Ag2GaBi [R-3m] by r²SCAN -> intraband plasma frequency 6.76 eV, root-mean-square Fermi velocity 10.4 ×10⁵ m/s, bulk resistivity × electron mean free path 11.6 ×10⁻¹⁶ Ω m², lowest free-carrier plasma energy 6.62 eV, maximum plasma frequency 7.05 eV, best-axis ρλ 11.3 ×10⁻¹⁶ Ω m²
Ba7In(BO3)6 [R-3] by r²SCAN -> intraband plasma frequency 0.37 eV, root-mean-square Fermi velocity 0.43 ×10⁵ m/s, bulk resistivity × electron mean free path 178 ×10⁻¹⁶ Ω m², lowest free-carrier plasma energy 0.19 eV, maximum plasma frequency 0.43 eV, best-axis ρλ 135 ×10⁻¹⁶ Ω m²